With GGA-PBEsol, we obtain for an aluminum dopant on a platinum site (4-fold site) in Ba2Pt3AuGa4 (P-4m2, tetragonal) (site fraction 1/12) (remark: doubtful) a ΔE_sub of 0.73 eV.
Calculations on a neutral vacant cobalt site (site 2 of 2) in NbWCo6 (P-6m2, hexagonal) (supercell size: 24 atoms) with BEEF-vdW (remark: doubtful) yield a total spin moment ms of the cell of 4.968 μB.
Calculations on a (010) slab of YTaN2 (Pnma, orthorhombic) (8.0 Å slab) with HSE (remark: doubtful: it includes the strain energy of another functional's geometry) yield a γ_surf of 2.10 J/m^2.
Calculations on a neutral As interstitial in Ga2Al2PAs3 (Fmm2) (40-atom cell) with rev-vdW-DF2 yield a theoretical widest DOS gap near the Fermi level EF of 0.397 eV and a theoretical energy separation between the highest filled and lowest empty states of 0.000 eV.
With HISS, we obtain for Pd3Se2 (Cmcm, orthorhombic) a density of electronic states g(E) within roughly 0.4 eV on either side of the Fermi level of 0.428 states/eV per atom.
With DFT-LDA, we obtain for CaCuAs (P-6m2) a density of electronic states g(E) within roughly 0.2 eV on either side of the Fermi level of 0.279 states/eV per atom and an average Fermi velocity of 4.124 10⁵ m/s.
With GGA-PBEsol, we obtain for neutral zinc on the magnesium site (next to 3 Mg, 1 Sn and 12 Zn) in Mg3Zn8Sn (P3m1, trigonal) (supercell size: 36 atoms) a density of electronic states g(E) within roughly 0.4 eV on either side of the Fermi level of 0.290 states/eV per atom.
With rVV10, we obtain for a sheet of Y2CBr2 (R-3m) (2 layers) (remark: doubtful) a reciprocal of the direction-averaged inverse hole effective mass of 0.766 m_e.
With GGA-PBEsol, we obtain for a lead dopant on an indium site in AgIn2SbTe2 (Cm, monoclinic) (site fraction 1/12) a ΔE_sub of 0.67 eV.
With HSE, we obtain for a (110) slab of La2Rh2Ga (Cmce, orthorhombic) (7.6 Å slab) a density of electronic states g(E) within roughly 0.2 eV on either side of the Fermi level of 0.593 states/eV per atom.
With HISS+SOC, we obtain for a (010) slab of La2AlSi (Pmc2_1, orthorhombic) (18.2 Å slab) a density of electronic states g(E) within roughly 0.2 eV on either side of the Fermi level of 0.809 states/eV per atom.
With PET-OMat-S+D3(BJ) (machine-learned potential), we obtain for Rb2SnBrCl5 (I4mm, tetragonal) a speed of sound (shear waves, polycrystal) of 1.451 km/s and a Debye temperature from elastic constants of 155.1 K.
With GGA-PBEsol, we obtain for the (11-20) surface of MgCo4Ga3 (R-3m) (4.0 Å film) a net magnetic moment μ of 0.52 μB/atom.
Calculations on LuLi3Ag2 (C2/m, monoclinic) with GGA-PBEsol yield a compression modulus of 41 GPa.
With r²SCAN, we obtain for a (010) film of AuAg4Sn (about 9 Å thick (on the ordered crystal's own axes), with Ga for the outermost Sn) a workfunction of 4.14 eV.
Calculations on Ti2Mo2CN (Imm2) with PET-MAD-S 1.6 (machine-learned potential) yield an atomic volume of 12.4 Å³ per atom.